Computed values

Task: estimate the DFT (LDA) result for C-site S in V<sub>4</sub>ZnGeC<sub>2</sub> [P-6m2, #187] (1 in 8).
Answer: N(E) within ~0.4 eV of E<sub>F</sub> 0.668 states/eV per atom

Task: estimate the DFT-r2SCAN result for S-site Sb (site 1 of 2) in ordered ZnS<sub>0.5</sub>Te<sub>0.5</sub> [R3m, #160] (1 in 8).
Answer: ΔE<sub>sub</sub> 2.5 eV

Q: What does r2SCAN+D4 give for Mg<sub>7</sub>In<sub>2</sub> [P-31m, #162] (remark: doubtful)?
A: The N(E) within ~0.2 eV of E<sub>F</sub> is 0.313 states/eV per atom.

Task: estimate the PET-OMat-S (machine-learned potential) result for Ge-site As (site 2 of 2) in ordered V<sub>3</sub>Sn<sub>0.25</sub>Ge<sub>0.75</sub> [Pmmm, #47] (1 in 6).
Answer: ΔE<sub>sub</sub> -0.4 eV